compound; symmetry; case; method; substitutional energy [eV]
MoPd6Zn; P4/mmm, #123; niobium on the molybdenum site, 1 in 4; GAM; -1.72